Calculated properties

Compound & Symmetry & Case & Theory & Remark & Result \\
\hline
the reaction Al(CH3)2ClI* → Al(CH3)ClI* + CH3* on Al-terminated D023-ZrAl3(110) & - & - & harmonic transition-state theory on rev-vdW-DF2 & this method missed its lab check on barriers & log10(k1/s⁻¹), forward step, T = 200 °C 2.0; log10(k1/s⁻¹), forward step, T = 300 °C 3.9; log10(k1/s⁻¹), forward step, T = 400 °C 5.2; log10 of the reverse reaction rate per site in s⁻¹ at unit coverages and 300 °C -0.3 \\
P-4m2 phase of InAlP2 with silicon substituted for 3.12% of its indium atoms (3.4×10²⁰ dopants per cm³) & - & neutral dopants arranged periodically in an ordered alloy, fixed undoped r2SCAN cell, without spin-orbit interaction & TASK on r2SCAN geometries & the same calculation in HSE06 missed its lab check; the band is ill-defined at some k-points; the sampled k-points may miss some valleys & Fermi energy referenced to the VBM 2.512 eV; m*e,opt 0.558 m_e; unscreened plasma energy ħω_p 0.917 eV \\
B on Si's site with added H near the interface of pseudomorphic Si0.75Ge0.25 on Si(001) & - & distance from interface 1 into the Si: 0.7 Å & r²SCAN & one site in one model; one charge is only metastable; the passivant doesn't stay bonded at the defect; the same calculation in HSE06 missed its lab check & defect transition level (0/-1) above EV of Si0.75Ge0.25 1.40 eV; defect transition level (0/-2) above EV of Si0.75Ge0.25 0.83 eV \\
first transition state in the aqueous oxidation of the Ge-Ge bond of Ge(GeH3)2(OH)-GeH3 (a cluster model of germanium) by H2O2 with NH3 & - & 3 further explicit waters, etchant at 1 mol/L, its parts already together, multistep oxidation; at this point: Ge-O forms and H transfer & ωB97M-V/SMD//B3LYP-D4 & - & Ge-Ge Wiberg bond order (bond to the leaving group) 0.96; IAO charge on the central Ge atom 0.44 e; IAO partial charge of the leaving germanium atom 0.27 e; Wiberg bond order of the Ge–O bond being formed 0.14 \\
surface-bound Mo(CO)5 on silicon-terminated Mo5Si3(110) & - & - & RPBE//rev-vdW-DF2 & the same calculation in rev-vdW-DF2 missed its lab check; a ligand is bound by another atom than usual & E_f (vs. Mo(s), CH4(g), H2O(g), H2(g)) 9.21 eV \\
F-terminated diamond(100)-(2×1) with one F per dimer atom & - & etch step F(g) → F (on the site's own C), with the surface's C-C parted (the first reaction of F• near the C-C back bond of (*C)2(*CF)CF), periodic surface cell, 1.01 nm² in area & HSE06-D3(BJ)//r2SCAN+rVV10 with a CCSD(T) cluster correction & this method missed its lab check on barriers; another bond may react more easily; semilocal DFT tends to lower or remove radicals' barriers & activation energy from the adsorbed state 3.06 eV; transition-state energy relative to the separated reactants 3.08 eV; Eb,rev 1.45 eV \\
cluster of 4 Mn atoms on the bare InP(110) surface & - & lowest-lying isomer found, unreacted with the support & rev-vdW-DF2 & the same calculation in r2SCAN+rVV10 missed its lab check; an atom lies within the surface; the intact adatom is only metastable; rests on an intact structure that is metastable against reacting with the surface; its magnetic state differs between methods & per-atom dissociation energy of the supported cluster into isolated adatoms 0.64 eV; energy cost of splitting off one atom as an isolated adatom 0.87 eV \\
amorphous Ga-Zn oxide (Ga:Zn = 2:1) & - & Zn atom (with a share of the trapped electrons; neighbours O at 2.04, 2.05 and 2.07 Å; nearest metal Ga at 2.42 Å; 5.19 Å from the defect) at interstitial H (charge -1; as a hydroxyl; nearest metals Ga at 2.4 Å, Ga at 2.6 Å, Ga at 2.8 Å, Ga at 2.9 Å and Ga at 3.1 Å) & LAK ΔSCF on r2SCAN geometries & not checked against measurements; a learned potential made the glass; metals trap two of the electrons; without the cell's charged background, about 0.2 eV higher per unit of positive charge & Zn 2p binding energy relative to the average for zinc in the defect-free film -0.33 eV \\
the reaction Ti(CH3)Cl3* → Ti(CH3)Cl2* + Cl* on Si-terminated C54-TiSi2(111) precovered with 17.6 Ti per nm² & - & 1.36 nm² cell & rev-vdW-DF2 & this method missed its lab check on clean surfaces' barriers; the program warned about an electronic state; it may split as it lands & reaction barrier measured from the adsorbed reactant 0.21 eV \\
amorphous Ga-Zn oxide (Ga:Zn = 1:1) & - & O atom (bonded to 2 Ga and 1 Zn; 2.77 Å from the defect) at an O vacancy holding two H (charge 0; as two H on metals; the missing O was bonded to 2 Ga and 1 Zn; nearest metals Ga at 1.8 Å, Zn at 2.0 Å, Zn at 3.0 Å, Zn at 3.1 Å and Ga at 3.2 Å) & HSE06 on r2SCAN geometries & such values missed their lab check; a learned potential made the glass; includes a lasting rearrangement of the glass & ¹⁷O QCC (C_Q) 5.05 MHz \\
O-substituted cubic BN (F-43m) ([O] = 2.7×10²¹ cm⁻³, 3.12% of N sites) & - & periodic dopants in charge state q = 0, undoped lattice parameters from r2SCAN, w/o SOC & TASK on r2SCAN geometries & not checked against measurements & doping-induced energy shift of the bottom level of the split CB edge manifold -0.655 eV; spectral weight carried by the lowest level arising from the conduction-band-edge splitting 31 %; shift of the second-lowest split CBM level upon doping 0.075 eV; spectral weight of the second-lowest CBM-derived level 67 % \\
bare (110)-oriented GaAs substrate & - & etch step *GaF + F2(g) → *GaF-F + F (on 1 As), where F is shared with Ga (F2 splitting its F-F bond; once the site has reacted with 1 F2), simulation box with 1.35 nm² in-plane area & r2SCAN+rVV10 & - & ZPE correction to the reactant adsorption energy 0.01 eV; ΔZPE_rxn (separated reactants → product) 0.03 eV \\
underdense amorphous InGaZnO4 of density 4.75 g/cm³ & - & O atom (neighbours Zn at 1.89 Å (which has 3 O), Zn at 1.96 Å (4 O), Zn at 2.00 Å (4 O), Zn at 2.04 Å (4 O); 2.74 Å from the defect) at an O vacancy (charge +2; the missing O was bonded to 1 In and 3 Zn; nearest metals Zn at 2.0 Å, Zn at 2.5 Å, In at 2.5 Å, Zn at 2.9 Å and Zn at 3.2 Å), broadened by 1 eV, energy scale aligned to the experimental peak of ZnO & LAK with a full core hole on r2SCAN geometries & not checked against measurements; a learned potential made the glass & O K-edge absorption intensity at the top of peak 1 of 3 (as a cross section) 0.85 Mb; oxygen K-edge photoabsorption cross section at peak 2 of 3 0.90 Mb; σ_peak (O K-edge XAS, peak 3 of 3) 0.39 Mb \\
amorphous In-Zn mixed oxide with a molar In-to-Zn ratio of 1:3 & - & O atom (bonded to 1 In and 3 Zn; to 1 In and 2 Zn without the defect; 2.96 Å from the defect) at an O vacancy holding one H (charge +1; as H on metal; the missing O was bonded to 4 Zn; nearest metals Zn at 1.9 Å, Zn at 2.0 Å, Zn at 2.0 Å, Zn at 3.0 Å and Zn at 3.5 Å) & r²SCAN & such values missed their lab check; a learned potential made the glass & ¹⁷O QCC (C_Q) 4.66 MHz; asymmetry parameter η of the electric field gradient tensor 0.86 \\
cubic boron arsenide & F-43m & arsenic-on-boron antisite defect next to silicon substituting for boron, charge -1, atom: Si with 5 As at 2.27 to 2.52 Å, part of the defect & PBEsol ΔSCF on r2SCAN geometries & such values missed their lab check; one k-point can split like atoms by about 0.3 eV; the frozen core may make Si's shifts 10 to 20% too large; less sure, as charge may have moved towards the hole & Si 2p core-level shift with respect to Si_B in the +1 charge state -1.38 eV \\
tungsten carbide (WC) & P-6m2 & WC-type, uniaxial strain perpendicular to (11-20), lateral lattice parameters fixed & RPBE & - & true tensile stress at 1.2% strain 7.78 GPa; true tensile stress at 3% strain 18.3 GPa; true tensile stress at 6% strain 32.9 GPa; true tensile stress at 9% strain 44.5 GPa; true tensile stress at 12% strain 53.6 GPa; true tensile stress at 15% strain 60.3 GPa \\
hydroxylated (101) face of α-cristobalite SiO2 with 4.9 OH nm⁻² present as single silanols & - & band of the O-H stretch of weakly hydrogen-bonded OH bonded to Si (the higher in wavenumber of 2 such; 2 modes per cell) at the reacting site before the step O-H* + Si(nPr)Cl3 → O-SiCl3* + C3H8, computational cell 1.6 nm² in area & r2SCAN+rVV10 & - & mean length of the bonds involved in the stretch 0.964 Å; k∥ (Cartesian, interatomic, along the bond) 48.9 eV/Å²; H-bond length d(H···O) 2.55 Å \\
amorphous Ta2O5 surface bearing 4.7 OH per square nanometer & - & etch step *Ta + *OH + HF(g) → *Ta-F + H2O(g) (HF turning OH into H2O), site Ta initially bonded to O at 1.90, 1.90, 1.90, 2.04, 2.09 and 2.10 Å, 1.27 nm² cell & r2SCAN+rVV10 & one patch of a glass that a learned potential made; the surface is metastable, as it has a lower form & Δμ per cell along the outward normal (final minus initial surface, any gaseous product removed) -0.22 e Å \\
Ag dissolved interstitially in amorphous silicon nitride SiN:H with 20% H & - & EF = (E_VBM + E_CBM)/2 & PBEsol on r2SCAN geometries & not checked against measurements; the glass is a bond-switching model; the guest binds to a flaw of the glass in some cells & energetically favored charge state 1 e \\
bare Al(111) surface & - & ordered monolayer of the alkyne C8H6 (R-C≡CH → RCC* + ½ H2, R = phenyl), Γ = 4.84 molecules nm⁻², 2/cell & rev-vdW-DF2 & this kind of calculation missed its lab check & coating thickness t (highest atom of the surface before coating to highest atom of the monolayer, H ignored) 7.2 Å \\
cubic yttrium oxide & - & germanium substituting for yttrium next to a vacancy on the yttrium sublattice, charge -1, spin 1/2, on the Y site with 6 O at a mean 2.28 Å and the Y site with 6 O at a mean 2.28 Å, about C1 symmetry, nucleus: Y with 6 O at 2.20 to 2.49 Å, 2.21 Å from the atom with the most spin & HSE06 & this charge is never the stable one; the isotropic part lacks core polarization & isotropic part of the ⁸⁹Y hyperfine tensor 8.65 MHz; axial component b of the ⁸⁹Y hyperfine tensor (where A∥ = a + 2b) -0.11 MHz \\
Ga2O3 (amorphous) & - & Ga atom (bonded to 5 O; to 4 O without the defect; 3.97 Å from the defect) at an O vacancy with one H 2.5 Å away (charge -1; as H on metal; the missing O was bonded to 3 Ga; the metals nearest to the vacant site are Ga at 1.1 Å, Ga at 1.6 Å, Ga at 2.5 Å, Ga at 3.1 Å and Ga at 3.4 Å) & LAK on r2SCAN geometries & such values missed their lab check; a learned potential made the glass; metals trap two of the electrons & ⁷¹Ga NMR quadrupolar coupling parameter C_Q 17.8 MHz \\
amorphous In-Zn oxide (In:Zn = 2:1) & - & In atom (bonded to 6 O; to 5 O without the defect; 3.68 Å from the defect) at interstitial H (charge -1; as H on metal; nearest metals In at 1.9 Å, In at 1.9 Å, In at 2.5 Å, In at 3.1 Å and In at 3.4 Å) & r²SCAN & not checked against measurements; a learned potential made the glass; the structure isn't a minimum in HSE06; usually not the lowest form at this charge; includes a lasting rearrangement of the glass; without the cell's charged background, about 0.2 eV higher per unit of positive charge; with the core hole its sign may differ & initial-state chemical shift of the In 1s binding energy from its mean in the defect-free film -0.01 eV; ΔEB(In 1s, initial state) with respect to the same site in the defect-free cell -0.05 eV \\
reaction N2H4* → 2 NH2* on Ru(0001) precovered with 1.3 cod per nm² & - & 1.59 nm² cell, cod: 1,5-cyclooctadiene & harmonic transition-state theory on r2SCAN+rVV10//rev-vdW-DF2 & the same calculation in rev-vdW-DF2 missed its lab check on clean surfaces' barriers & log10(k1/s⁻¹), forward step, T = 200 °C 10.3; log10(k1/s⁻¹), forward step, T = 300 °C 10.8; log10(k1/s⁻¹), forward step, T = 400 °C 11.2; log10 of the reverse reaction rate per site in s⁻¹ at unit coverages and 300 °C -6.7 \\